Simulation summary

With PBEsol, we obtain for the neutral N vacancy (next to 2 Ge, 1 Hf and 1 Si) in rhombohedral Ge3 Hf1 N8 Si2 (space group R3m, no. 160) (28-atom simulation cell, with respect to the elemental phases) a formation energy of 2.66 eV. Calculations on a neutral interstitial H atom in hexagonal As2 Ba3 P1 (space group P-62m, no. 189) (36-atom simulation cell, with respect to the elemental phases) with rev-vdW-DF2 (remark: doubtful: it includes the strain energy of another functional's geometry) yield a formation energy of 0.43 eV. Calculations on a neutral As vacancy in Ba2GeNAs (space group P21/m) (40-atom cell, from the pure elements) with PET-OMAD-S (machine-learned potential) yield a formation energy of 1.67 eV. Calculations on the neutral As vacancy (site 1 of 2) in triclinic As2 Ga5 P1 Sb2 (space group P1, no. 1) (30-atom simulation cell, with respect to the elemental phases) with r2SCAN (remark: doubtful) yield a formation energy of 3.53 eV. With mBEEF, we obtain for the neutral S vacancy (next to 4 Hg) in trigonal Hg3 S2 Se4 Zn3 (space group P3m1, no. 156) (48-atom simulation cell, with respect to the elemental phases) (remark: doubtful: it includes the strain energy of another functional's geometry) a formation energy of 0.98 eV. Calculations on the neutral Si vacancy (site 4 of 5) in monoclinic Ge9 Si5 (space group Cm, no. 8) (in the silicon-rich limit, using a cell of 42 atoms) with LDA (remark: doubtful: it includes the strain energy of another functional's geometry) yield a formation energy of 3.22 eV. Calculations on a neutral Mg-on-Cu antisite defect (14-fold site) in tetragonal Cu4 Mg5 Rh1 (space group P4/mmm, no. 123) (40-atom simulation cell, with respect to the elemental phases) with vdW-DF2 (remark: doubtful: it includes the strain energy of another functional's geometry) yield a formation energy of 0.92 eV. Calculations on a neutral O vacancy (site 3 of 5) in Lu2AlNbO7 (space group Cm) (33-atom cell, from the pure elements) with r2SCAN yield a formation energy of 6.39 eV. With SevenNet-0 (machine-learned potential), we obtain for the neutral Co vacancy in orthorhombic Co2 Fe1 Ni4 Pt1 (space group Pmmm, no. 47) (32-atom simulation cell, with respect to the elemental phases) a formation energy of 0.93 eV. Calculations on a neutral Na vacancy in NaMoCl6 (space group R-3) (32-atom cell, from the pure elements) with MS-B86bl (remark: doubtful: it includes the strain energy of another functional's geometry) yield a formation energy of 3.00 eV. With HSE06, we obtain for a neutral Ca-on-Te antisite defect (next to 3 Ca, 1 Sc and 2 Y) in rhombohedral Ca4 Sc1 Te8 Y3 (space group R-3m, no. 166) (32-atom simulation cell, with respect to the elemental phases) (remark: doubtful: it includes the strain energy of another functional's geometry) a formation energy of 5.40 eV. With HSE06, we obtain for the neutral La vacancy in hexagonal Ag3 In2 La1 (space group P6_3/mmc, no. 194) (36-atom simulation cell, with respect to the elemental phases) (remark: doubtful: it includes the strain energy of another functional's geometry) a formation energy of 3.11 eV. Calculations on the neutral Hg vacancy in tetragonal Al2 Hg1 Po4 (space group I-4, no. 82) (35-atom simulation cell, with respect to the elemental phases) with r2SCAN+D3(BJ) (remark: doubtful: it includes the strain energy of another functional's geometry) yield a formation energy of 1.29 eV. Calculations on the neutral Ni vacancy in tetragonal B4 Ni1 Y1 (space group I4/mmm, no. 139) (24-atom simulation cell, with respect to the elemental phases) with HSE06 (remark: doubtful: it includes the strain energy of another functional's geometry) yield a formation energy of 2.90 eV. With r2SCAN, we obtain for a neutral Ca-on-Ge antisite in Ca2GeP2 (space group Cmc21) (30-atom cell, from the pure elements) a formation energy of -0.80 eV. Calculations on the neutral As vacancy in monoclinic Al1 As2 In3 P2 (space group C2, no. 5) (32-atom simulation cell, with respect to the elemental phases) with r2SCAN yield a formation energy of 3.09 eV.